Computed values

5-layer stack of WS2 in AbA CaC AbA BcB CbC stacking, stacking listed bottom to top, anions in uppercase
functional: r2SCAN+rVV10
spacing between the facing atomic planes of layers 1 and 2 (from the bottom): 3.130 Å
spacing between the facing atomic planes of layers 2 and 3 (from the bottom): 3.120 Å
spacing between the facing atomic planes of layers 3 and 4 (from the bottom): 3.119 Å
spacing between the facing atomic planes of layers 4 and 5 (from the bottom): 3.136 Å

5-layer stack of BN in Ab Ca Bc Ab Ba stacking, stacking listed bottom to top, anions in uppercase
functional: rev-vdW-DF2
remark: not checked against measurements
spacing between the facing atomic planes of layers 1 and 2 (from the bottom): 3.272 Å
spacing between the facing atomic planes of layers 2 and 3 (from the bottom): 3.261 Å
spacing between the facing atomic planes of layers 3 and 4 (from the bottom): 3.258 Å
spacing between the facing atomic planes of layers 4 and 5 (from the bottom): 3.285 Å

5-layer stack of WSe2 in AbA CaC BcB AbA BaB stacking, stacking listed bottom to top, anions in uppercase
functional: DFT-LDA
remark: not checked against measurements
spacing between the facing atomic planes of layers 1 and 2 (from the bottom): 3.081 Å
spacing between the facing atomic planes of layers 2 and 3 (from the bottom): 3.087 Å
spacing between the facing atomic planes of layers 3 and 4 (from the bottom): 3.090 Å
spacing between the facing atomic planes of layers 4 and 5 (from the bottom): 3.066 Å